First-principles data

| compound | case | functional | remark | log10 θ_mol,eq (fractional, non-reactive) at 400 °C |
|---|---|---|---|---|
| a-SiO2 slab with 4.1 surface OH per nm² | MoCl5 adsorbed on a full inhibitor layer of pinacolborane (bound by HBpin + H* → BC6H12O2* + H2; 2.8 per nm²), less one molecule per cell,, surface cell area 1.45 nm², p = 10 Pa | transition-state theory on rev-vdW-DF2//r²SCAN+rVV10 | not checked against measurements; one patch of a glass that a learned potential made; the slab has a lower form; with estimated vibrations | -8.6 |